Computed values

[LAK on r²SCAN geometries] amorphous indium zinc oxide with an atomic In:Zn ratio of 1:2, Zn atom (bonded to 4 O; 2.76 Å from the defect) at an O vacancy holding one H (charge +1; as H on metal; the missing O was bonded to 1 In and 3 Zn; nearest metals Zn at 1.7 Å, Zn at 2.0 Å, Zn at 2.3 Å, In at 2.8 Å and In at 3.1 Å) (remark: such values missed their lab check; a learned potential made the glass; includes a lasting rearrangement of the glass; the sign means little, as η is near 1): zinc-67 quadrupolar coupling C_Q = -13.0 MHz
[r2SCAN] a-InGaZnO (In:Ga:Zn = 1:3:6), Zn atom (bonded to 4 O; 3.33 Å from the defect) at an O vacancy holding two H (charge 0; as two H on metals; the missing O was bonded to 1 Ga and 3 Zn; nearest metals Ga at 1.6 Å, Zn at 2.1 Å, Zn at 2.2 Å, Zn at 2.7 Å and Zn at 3.4 Å) (remark: such values missed their lab check; a learned potential made the glass): zinc-67 quadrupolar coupling C_Q = -18.7 MHz, EFG asymmetry parameter η = 0.65
[LAK on r²SCAN geometries] a-InGaZnO (In:Ga:Zn = 1:4:1), Zn atom (bonded to 5 O; 3.84 Å from the defect) at an O vacancy with one H 2.0 Å away (charge -1; as H on metal; the missing O was bonded to 1 In and 2 Ga; the metals nearest to the vacant site are Ga at 1.5 Å, In at 1.6 Å, Ga at 2.3 Å, Ga at 3.3 Å and Zn at 3.6 Å) (remark: such values missed their lab check; a learned potential made the glass; metals trap two of the electrons, and in HSE06 such forms are almost never as stable as charge +1): zinc-67 quadrupolar coupling C_Q = -17.0 MHz
[r2SCAN] a-InGaZnO (In:Ga:Zn = 4:1:1), Zn atom (neighbours O at 1.91, 1.91 and 2.06 Å; H at 1.64 Å; nearest metal Ga at 3.01 Å; 1.64 Å from the defect) at an O vacancy with one H 2.6 Å away (charge -1; as H on metal; the missing O was bonded to 3 In and 1 Zn; the metals nearest to the vacant site are Ga at 1.7 Å, In at 1.7 Å, In at 2.5 Å, In at 2.9 Å and Zn at 3.2 Å) (remark: such values missed their lab check; a learned potential made the glass; metals trap two of the electrons, and in HSE06 such forms are almost never as stable as charge +1; the sign means little, as η is near 1): zinc-67 quadrupolar coupling C_Q = -18.3 MHz, EFG asymmetry parameter η = 0.95